| crystal | symmetry | case | method | remark | surface energy [J m⁻²] |
|---|---|---|---|---|---|
| trigonal PtK2C2 | P-3m1 | (11-20) surface, 12.7-Å-thick slab | PBEsol | - | 0.4 |
| trigonal Ga3P2As | P3m1 | (11-20) surface, 7.8-Å-thick slab | LDA | doubtful: it includes the strain energy of another functional's geometry | 0.9 |
| PdNiGe | P4/nmm | (100) surface, 9.0 Å film | PBE | doubtful: it includes the strain energy of another functional's geometry | 1.6 |
| hexagonal PdBi | P6_3/mmc | (10-10) surface, 14.7-Å-thick slab | PBE | doubtful: it includes the strain energy of another functional's geometry | 0.7 |